an O vacancy with added Cl near the interface of amorphous Al2O3 on amorphous SiO2, 0.6 Å into the amorphous Al2O3 from interface 1; DFT-HSE06 (remark: one site in one model; not checked against measurements); energy required to remove the Cl atom to a free neutral atom at fixed defect charge +1: 4.15 eV; energy released on binding a free Cl atom, with the Fermi level at mid-gap of amorphous Al₂O₃: 3.45 eV
C dangling bond with three Si neighbors and an added Cl atom near the polar 4H-SiC/SiO₂ interface, depth 0.9 Å in the 4H-SiC, SiO₂ on C-face (0001̄), interface 2; DFT-HSE06 (remark: one site in one model; the site was built around H, so may be tight; a lower structure may be missing; not checked against measurements); energy required to remove the Cl atom to a free neutral atom at fixed defect charge 0: 0.74 eV; binding energy with respect to free atomic chlorine (positive when bound) for E_F at the valence band edge of 4H-SiC: 0.74 eV; binding energy relative to an isolated Cl atom with the Fermi level at midgap of 4H-SiC (positive = bound): 0.74 eV; energy released on binding a free Cl atom with the Fermi level at the bottom of the 4H-SiC conduction band: -0.53 eV
nitrogen-vacancy–chlorine complex near the interface of SiO₂-capped GaN(11̄00), distance from interface 1 into the GaN: 0.5 Å; DFT-r2SCAN (remark: one site in one model; includes a wider rearrangement of the stack; not checked against measurements); energy required to remove the Cl atom to a free neutral atom at fixed defect charge +2: 3.49 eV; Cl binding energy E_b (free-atom reference, positive if bound, E_F at GaN midgap): 3.12 eV
an O vacancy with added Cl near the interface of amorphous HfO2 on amorphous SiO2, 5.5 Å into the amorphous HfO2 from interface 1; HISS (remark: one site in one model; a lower structure may be missing; includes a wider rearrangement of the stack; not checked against measurements); E_b(Cl) at E_F = E_V of a-HfO₂ (vs. free Cl atom, E_b > 0 means bound): 2.42 eV
O vacancy with added Cl near the interface of amorphous HfO₂ on monolayer WSe₂, z = 2.0 Å into amorphous HfO₂, with z = 0 at interface 1; HISS (remark: one site in one model; the defect moves or rebonds away from this site; includes a wider rearrangement of the stack; a lower structure may be missing; not checked against measurements); passivation energy relative to a free Cl atom (positive for binding), E_F at the valence-band edge of monolayer WSe₂: 3.19 eV; E_b relative to an isolated Cl atom (positive if bound), E_F at midgap of monolayer WSe₂: 4.10 eV; atomic Cl binding energy (positive if bound), E_F at the CBM of single-layer WSe₂: 5.01 eV